Calculated properties

- Ru(CH₂CHCHCH)* → Ru* + CH₂CHCHCH* on the Ru(0001) surface: r2SCAN+rVV10//rev-vdW-DF2 (remark: this method puts whole depositions too far uphill) energy of reaction with all species adsorbed separately -0.22 eV
- amorphous TiO2 with 4.1 OH per nm², reaction [C4H9S]* + TiCl4 → Cl* + [C4H9S]TiCl3 at a full inhibitor layer of butanethiol (bound by BuSH + OH* → C4H9S* + H2O; 2.7 per nm²), 1.46 nm² cell: r2SCAN+rVV10 (remark: not checked against measurements; one patch of a glass that a learned potential made) reaction energy from the separated reactants to the separated products 0.27 eV
- clean InAs(110), reaction Ga (adatom) + In (top layer) → Ga (top layer) + In (adatom) (an adatom's exchange into the top layer), 1.57 nm² cell: RPBE//r2SCAN+rVV10 (remark: not checked against measurements) ΔrE -0.38 eV
- a-Si₃N₄ with coverages of 4.3 nm⁻² for F and 4.3 nm⁻² for NH, etch step (*N)3SiF + CHF3(g) → (*N)2SiF2 + *N(CHF2) (CHF3 breaking the Si-N back bond), at the Si that starts bonded to F at 1.58, N at 1.73, N at 1.77 and N at 1.80 Å, whose 1.73 Å bond breaks, 1.16 nm² cell: RPBE//r2SCAN+rVV10 (remark: not checked against measurements; its edge-sharing tetrahedra may be unusually reactive; one patch of a glass that a learned potential made; one site of one small amorphous model; the surface is metastable, as it has a lower form) E_rxn (product minus isolated reactants) 1.68 eV
- elementary step NH₃* + Cl* → NH₂* + HCl* on hexagonal MoSi₂(101̄1) with Si termination: RPBE//rev-vdW-DF2 (remark: not checked against measurements) energy of reaction with all species adsorbed separately 0.63 eV
- cyclo[CH₂CH₂CH₂CHCHCH]* → chd* + H* on Rh(211), chd: 1,3-cyclohexadiene: r2SCAN+rVV10//rev-vdW-DF2 (remark: not checked against measurements; the slab's lower magnetic state isn't used) energy of reaction with all species adsorbed separately -0.42 eV
- elementary step CHNH* → CNH* + H* at the N/Ti-terminated (100) surface of TiN: RPBE//rev-vdW-DF2 (remark: not checked against measurements) energy of reaction with all species adsorbed separately 1.32 eV
- bond cleavage in Ta(NH)Br₂* yielding TaNBr₂* + H* on ε-TaN(101̄1) terminated by N atoms: RPBE//rev-vdW-DF2 (remark: this method puts whole depositions too far uphill) energy of reaction with all species adsorbed separately -0.64 eV
- step Ir(CH₂CHCH₂)* + H* → Ir* + CH₃CHCH₂* on the Al/Ir-terminated IrAl(110) surface: optB88-vdW//rev-vdW-DF2 (remark: this method puts whole depositions too far uphill) energy of reaction with all species adsorbed separately 0.78 eV
- decomposition CH₃CH₂CH₂CH₂* → CH₃CH₂CH₂CH* + H* over Al-terminated γ-TiAl(110): RPBE//rev-vdW-DF2 (remark: not checked against measurements) energy of reaction with all species adsorbed separately -0.10 eV
- bare Mo(110) facet, reaction Me* + H* → CH4 (ligand's removal by adsorbed hydrogen; following CH4 → Me* + H*), 1.12 nm² cell: RPBE//r2SCAN+rVV10 (remark: not checked against measurements) ΔE_rxn (separated products) 0.24 eV, reaction energy with products still adsorbed 0.47 eV, desorption energy of the gaseous product -0.23 eV
- reaction Si3H8* → SiH3SiH2* + SiH3* on Si-terminated C54-TiSi2(111) precovered with 8.8 Br per nm², 1.36 nm² cell: r2SCAN+rVV10//rev-vdW-DF2 (remark: not checked against measurements; the surface itself rearranges; the layer rearranges into a lower form than its reference; it may split as it lands; the layer rearranges into a higher form than its reference, and a lower one may exist; an adsorbed state may be short-lived; the layer has a lower arrangement that the search missed; the search may have missed a lower arrangement of the layer; may include a further rebuilding of the surface; the layer is metastable) energy of reaction with all species adsorbed separately 1.23 eV
- ring opening of adsorbed cyclo[CCH(O)CHCHCHCH] to CHCHCHCHCCHO* on Ir(211): r2SCAN+rVV10//rev-vdW-DF2 (remark: not checked against measurements) energy of reaction with all species adsorbed separately -1.04 eV
- the reaction AlH2(Cp)* → AlH(Cp)* + H* on Al-terminated Al3Ta(110): rev-vdW-DF2 (remark: this method puts whole depositions too far uphill) energy of reaction with all species adsorbed separately 0.76 eV
- PH* → H* + P* on Al-terminated RuAl(100): RPBE//rev-vdW-DF2 (remark: not checked against measurements) energy of reaction with all species adsorbed separately -0.81 eV
- a-Al₂O₃ with a surface OH coverage of 7.2 per nm², reaction Mo(CO)6 → Mo(CO)5* + CO at a full inhibitor layer of HCOOH (bound by HCOOH + OH* → CHO2* + H2O; 4.5 per nm²), 1.11 nm² cell: HSE06-D3(BJ)//r2SCAN+rVV10 (remark: not checked against measurements; one patch of a glass that a learned potential made; the slab has a lower form) reaction energy from the separated reactants to the adsorbed products 1.21 eV, reaction energy from the separated reactants to the separated products 1.40 eV
- W (110), bare, reaction HfI4 → HfI3* + I* at a full inhibitor layer of 3-hexyne (bound by hexyne → C6H9* + ½ H2; 3.4 per nm²), less one molecule per cell,, 1.48 nm² cell: optB88-vdW//r2SCAN+rVV10 (remark: not checked against measurements) reaction energy from the separated reactants to the adsorbed products -1.94 eV
- amorphous SiBCN with 8 at.% H (Si₂₈B₂₄N₅₄C₈H₁₀ model), reaction B-C + H2O → B-OH + H-C of one molecule with one B-C bond, at one 1.6 Å bond picked as typical, with the attacked B bonded to 2 N and 1 C, and the leaving C to 4 B at angles of 108°, 118° and 119° to the bond: PBE0-D3(BJ) on r2SCAN+rVV10 geometries (remark: the same calculation in r2SCAN+rVV10 missed its lab check on reaction energies; the glass is a bond-switching model; this glass's gap and easiest reactions may be those of defects) reaction energy relative to the gas-phase molecule and the pristine glass (negative = exothermic) 0.30 eV
- a-SiO₂ with a surface OH coverage of 4.1 per nm², reaction Ru(chd)(CO)3 → Ru(chd)(CO)2* + CO (Ru(chd)(CO)3 = tricarbonyl(1,3-cyclohexadiene)ruthenium), 1.45 nm² cell: ωB97M-V//r2SCAN+rVV10 (remark: not checked against measurements; one patch of a glass that a learned potential made; the slab has a lower form) reaction energy from the separated reactants to the adsorbed products 0.42 eV, reaction energy from the separated reactants to the separated products 0.55 eV, desorption energy of the gaseous by-product 0.12 eV
- the reaction SiI3N(CH3)2* → SiI2N(CH3)2* + I* on Si-terminated TiSi(210) (axes b < c < a): r2SCAN+rVV10//rev-vdW-DF2 (remark: not checked against measurements) energy of reaction with all species adsorbed separately -1.67 eV
- the reaction SiH2N(C(CH3)(NCH(CH3)2))(CH(CH3)2)* → SiHN(C(CH3)(NCH(CH3)2))(CH(CH3)2)* + H* on Co/Si-terminated CoSi(100): r2SCAN+rVV10//rev-vdW-DF2 (remark: not checked against measurements; the slab's lower magnetic state isn't used) energy of reaction with all species adsorbed separately 0.07 eV
- elementary step HN(CH₃)₂* → N(CH₃)₂* + H* at the Hf/N-terminated (100) surface of HfN: rev-vdW-DF2 (remark: not checked against measurements; the program warned about an electronic state) energy of reaction with all species adsorbed separately -0.44 eV
- Co (0001), bare, reaction [C2H5O]* + Hf(NMe2)4 → NMe2* + [C2H5O]Hf(NMe2)3 (Hf(NMe2)4 = tetrakis(dimethylamido)hafnium) at a full inhibitor layer of ethanol (bound by EtOH → C2H5O* + ½ H2; 5.4 per nm²), less one molecule per cell,, 1.47 nm² cell: r2SCAN+rVV10 (remark: not checked against measurements; the reference layer relaxed to a lower form) reaction energy from the separated reactants to the separated products -0.11 eV
- dissociation of adsorbed HCl into adsorbed Cl and H on Co/Si-terminated CoSi₂(110): rev-vdW-DF2 (remark: not checked against measurements) energy of reaction with all species adsorbed separately -1.09 eV